At the r²SCAN+rVV10 level, a C atom (in C3H9HfO3; bonded to 3 H and O; one of 3 alike) of the adsorbed product of the step O-H* + Hf(OMe)4 → O-Hf(OMe)3* + MeOH on hydroxylated m-HfO2(-111) with terminal and bridging OH coverages of 2.3 and 2.3 nm⁻² (coverage 0.76 × 10¹⁴ cm⁻²) (remark: the product may have lower forms) shows a shortest bond length C-H of 1.09 Å, a longest bond length C-H of 1.10 Å, a bond length C-O of 1.39 Å and a height above the adsorbate-free surface's top heavy atom of 4.1 Å.